Computed values

When PoO2 (Fm-3m, no. 225) is calculated with r²SCAN shifted to the HSE06 gap+SOC, the refractive index at long wavelengths is 2.76, the electronic permittivity is 7.62, the refractive index at 589 nm is 2.96, the onset of direct absorption at 1 per μm is 3.71 eV, the theoretical onset above band gap is 1.75 eV and the onset of direct absorption at 10 per μm is 3.71 eV.

We ran r²SCAN+U shifted to the HSE06 gap on MgV4O10 (Amm2, no. 38) and found that its refractive index at long wavelengths is 1.99, its electronic permittivity is 3.97, its refractive index at 589 nm is 2.06, its birefringence at long wavelengths is 0.146, its birefringence at 589 nm is 0.125 and its onset of direct absorption at 1 per μm is 2.28 eV.

We ran r²SCAN shifted to the HSE06 gap on SnNbF6 (C2/m, no. 12) and found that its refractive index at long wavelengths is 1.60, its electronic permittivity is 2.56, its refractive index at 589 nm is 1.67, its birefringence at long wavelengths is 0.027, its birefringence at 589 nm is 0.065 and its onset of direct absorption at 1 per μm is 2.27 eV.

When Mg3NiCl8 (R-3m, no. 166) is calculated with r²SCAN+U+rVV10 shifted to the HSE06 gap, the refractive index at long wavelengths is 1.74, the electronic permittivity is 3.04, the refractive index at 589 nm is 1.77, the birefringence at long wavelengths is 0.034, the birefringence at 589 nm is 0.037 and the Abbe number is 45.